Simulation summary

We ran LDA on Ti3Pt2NiGe3 in Imm2 (remark: doubtful: it includes the strain energy of another functional's geometry) and found that its formation energy per atom is -0.84 eV per atom. We ran SevenNet-0 (machine-learned potential) on Ti4Ru5Al in P4/mmm and found that its formation energy per atom is -0.81 eV per atom. We ran PET-OMat-S+D3(BJ) (machine-learned potential) on RbScGeCl6 in P312 and found that its formation energy per atom is -1.95 eV per atom. We ran LAK on Sn2PtS6 in C2/m (remark: doubtful: it includes the strain energy of another functional's geometry) and found that its formation energy per atom is -0.50 eV per atom. We ran PBEsol on Fe3Co4Pd3 in P3m1 and found that its formation energy per atom is 0.13 eV per atom. We ran WC on Al2Ga3N3As2 in C2 (remark: doubtful: it includes the strain energy of another functional's geometry) and found that its formation energy per atom is -0.51 eV per atom. When MnGa in R-3m is calculated with HSE06 (remark: doubtful: it includes the strain energy of another functional's geometry), the formation energy per atom is 0.03 eV per atom. When Ni3Pt5Si4 in I-42m is calculated with r2SCAN, the formation energy per atom is -0.65 eV per atom. When HfTiSnS6 in Cm is calculated with LDA, the formation energy per atom is -1.18 eV per atom. We ran PBEsol on BaSrVO4 in Cmcm and found that its formation energy per atom is -2.84 eV per atom. We ran LDA on Al5PSb4 in R3m (remark: doubtful: it includes the strain energy of another functional's geometry) and found that its formation energy per atom is -0.20 eV per atom. We ran r2SCAN on RbAu3Se2 in P-3m1 and found that its formation energy per atom is -0.50 eV per atom. When a 2D slab of NbTi2Te6 in C2/m (1 layer thick) is calculated with r2SCAN+D3(BJ), the formation energy per atom is -0.60 eV per atom. We ran r2SCAN+D3(BJ) on Zr3TiMo2N6 in C2/m and found that its formation energy per atom is -1.25 eV per atom. When Hf3Ti2Sb3 in P63/mcm is calculated with PET-OMat-S (machine-learned potential), the formation energy per atom is -0.52 eV per atom. When CoPt7 in Fm-3m is calculated with PBEsol, the formation energy per atom is -0.02 eV per atom. We ran LDA on Tl2InTiCl6 in R-3 (remark: doubtful: it includes the strain energy of another functional's geometry) and found that its formation energy per atom is -1.30 eV per atom. We ran BEEF-vdW on Rb2PdF6 in Fm-3m (remark: doubtful: it includes the strain energy of another functional's geometry) and found that its formation energy per atom is -2.21 eV per atom. When CuHg2AlS4 in I-4 is calculated with PBEsol, the formation energy per atom is -0.50 eV per atom. We ran LDA on SrCu in R-3m (remark: doubtful: it includes the strain energy of another functional's geometry) and found that its formation energy per atom is -0.05 eV per atom. When BaScIrO6 in P312 is calculated with HSE06 (remark: doubtful: it includes the strain energy of another functional's geometry), the formation energy per atom is -1.84 eV per atom. When TiSn4Se10 in P-3m1 is calculated with LDA (remark: doubtful: it includes the strain energy of another functional's geometry), the formation energy per atom is -0.47 eV per atom. We ran PBEsol on K2Li2RhO4 in C2/m and found that its formation energy per atom is -1.42 eV per atom. We ran HSE06 on RbKTlFeO4 in I-4 (remark: not the ground state) and found that its formation energy per atom is -1.33 eV per atom. When GeSiCSn in Pmm2 is calculated with PET-MAD-S 1.6 (machine-learned potential), the formation energy per atom is 0.44 eV per atom. When SrSbS2I in P21/m is calculated with r2SCAN+SOC (remark: doubtful: it includes the strain energy of another functional's geometry), the formation energy per atom is -1.29 eV per atom. We ran r2SCAN on Y3UBi4 in Pm-3m and found that its formation energy per atom is -0.95 eV per atom. When CrAsTe in Pca21 is calculated with r2SCAN, the formation energy per atom is -0.34 eV per atom. We ran r2SCAN on a 2D slab of WReSeS3 and found that its formation energy per atom is -0.55 eV per atom. We ran SG4 on Y2Sc2Sb3Te in Cmmm (remark: doubtful: it includes the strain energy of another functional's geometry) and found that its formation energy per atom is -1.11 eV per atom. When SrCaZr2N4 in Imma is calculated with r2SCAN, the formation energy per atom is -1.40 eV per atom. We ran SG4 on TaW4Mo5 in P4/mmm (remark: doubtful: it includes the strain energy of another functional's geometry) and found that its formation energy per atom is -0.06 eV per atom.